| compound | symmetry | system | functional | result |
|---|---|---|---|---|
| VMoAs4 | Cm | - | optPBE-vdW | N(E) within ~0.4 eV of E<sub>F</sub> 0.488 states/eV per atom |
| TiNbN<sub>2</sub> | P2/m, No. 10 | - | vdW-DF-C09 | N(E) within ~0.4 eV of E<sub>F</sub> 0.436 states/eV per atom |
| WCo<sub>2</sub>Pt | I-4m2, No. 119 | neutral Co vacancy (VCo) (site 2 of 2), calculated in a cell of 36 atoms | r²SCAN | N(E) within ~0.4 eV of E<sub>F</sub> 0.647 states/eV per atom; spin polarization near the Fermi level -4.88 %; total magnetization of the cell 21.7 Bohr magnetons; largest atomic spin magnetic moment 1.663 Bohr magnetons |
| AlB2-type scandium diboride | - | - | HSE06 | N(E) within ~0.4 eV of E<sub>F</sub> 0.225 states/eV per atom |
| Sr<sub>2</sub>Mg<sub>4</sub>InGe<sub>3</sub> | P-4m2, No. 115 | - | HLE17 | N(E) within ~0.4 eV of E<sub>F</sub> 0.259 states/eV per atom |
| Sc3Au2Ga4 | C2/m | Zn substituting for Ga (next to 1 Au and 2 Ga), 1 in 16 | PBEsol | N(E) within ~0.4 eV of E<sub>F</sub> 0.507 states/eV per atom |
| LaAg3Al2 | P6/mmm | Pb substituting for Al, 1 in 12 | HSE06 | N(E) within ~0.4 eV of E<sub>F</sub> 0.467 states/eV per atom |
| Ti<sub>2</sub>IrRh<sub>9</sub> | P4/mmm, No. 123 | neutral Ir vacancy (VIr), calculated in a cell of 48 atoms | r2SCAN+SOC | N(E) within ~0.4 eV of E<sub>F</sub> 0.870 states/eV per atom |
| Ba<sub>4</sub>ScNb<sub>3</sub>O<sub>12</sub> | Im-3m, No. 229 | neutral O vacancy (VO) (next to 1 Nb and 1 Sc), calculated in a cell of 40 atoms | rMS-RPBEl | N(E) within ~0.4 eV of E<sub>F</sub> 0.298 states/eV per atom |
| Zr<sub>4</sub>CuGa | I422, No. 97 | - | WC | N(E) within ~0.4 eV of E<sub>F</sub> 1.091 states/eV per atom |
| Zr<sub>2</sub>V<sub>3</sub>Pt | P6<sub>3</sub>/mmc, No. 194 | neutral vanadium vacancy (Vac<sub>V</sub>), calculated in a cell of 36 atoms | r²SCAN | N(E) within ~0.4 eV of E<sub>F</sub> 0.967 states/eV per atom |
| η-carbide-type Ti<sub>4</sub>Ni<sub>2</sub>O | - | - | BEEF-vdW | N(E) within ~0.4 eV of E<sub>F</sub> 1.105 states/eV per atom; spin polarization near the Fermi level 6.72 %; largest atomic spin magnetic moment 0.290 Bohr magnetons |
| ZrRuPdGa | I-4m2, No. 119 | neutral antisite Ru on the Zr sublattice (RuZr), calculated in a cell of 32 atoms | r2SCAN+SOC | N(E) within ~0.4 eV of E<sub>F</sub> 0.437 states/eV per atom |
| Ta<sub>2</sub>Se | P4/nmm, No. 129 | Ru atom occupying a Ta lattice site (RuTa) (13-fold site), substituted fraction x = 1/16 | HSE06 | N(E) within ~0.4 eV of E<sub>F</sub> 0.441 states/eV per atom |
| Y6Cu2Zn3Ag | I4mm | - | r2SCAN+D3(BJ) | N(E) within ~0.4 eV of E<sub>F</sub> 0.713 states/eV per atom |
| YCu<sub>3</sub>Al<sub>2</sub> | Cmmm, No. 65 | Lu atom occupying an Y lattice site (LuY), substituted fraction x = 1/6 | N12 | N(E) within ~0.4 eV of E<sub>F</sub> 0.396 states/eV per atom |
| Ca3Ir2B | C2/c | - | r²SCAN | N(E) within ~0.4 eV of E<sub>F</sub> 0.439 states/eV per atom |
| Ti<sub>6</sub>Bi<sub>2</sub>As | P31m, No. 157 | neutral Bi vacancy (VBi), calculated in a cell of 27 atoms | TPSS | N(E) within ~0.4 eV of E<sub>F</sub> 1.007 states/eV per atom |
| Hf3Fe2In | P4/mmm | neutral In vacancy, 24-atom cell | PBEsol | N(E) within ~0.4 eV of E<sub>F</sub> 0.804 states/eV per atom |
| ZrCuGa | Imm2, No. 44 | neutral Zr vacancy (VZr) (site 2 of 2), calculated in a cell of 24 atoms | PBEsol | N(E) within ~0.4 eV of E<sub>F</sub> 0.661 states/eV per atom |
| Sc<sub>6</sub>GeS<sub>5</sub> | C2/m, No. 12 | Se atom occupying a S lattice site (SeS) (site 3 of 3), substituted fraction x = 1/20 | LDA | N(E) within ~0.4 eV of E<sub>F</sub> 0.463 states/eV per atom |
| Pt<sub>2</sub>S<sub>2</sub>SeTe | Cm, No. 8 | - | N12 | N(E) within ~0.4 eV of E<sub>F</sub> 0.223 states/eV per atom |
| SrAg<sub>3</sub>Ga<sub>2</sub> | P-1, No. 2 | neutral C interstitial (C<sub>i</sub>), calculated in a cell of 24 atoms | r²SCAN | N(E) within ~0.4 eV of E<sub>F</sub> 0.396 states/eV per atom |
| HfPd<sub>2</sub>Te<sub>6</sub> | P-3m1, No. 164 | Se atom occupying a Te lattice site (SeTe) (site 2 of 3), substituted fraction x = 1/24 | r²SCAN | N(E) within ~0.4 eV of E<sub>F</sub> 0.462 states/eV per atom |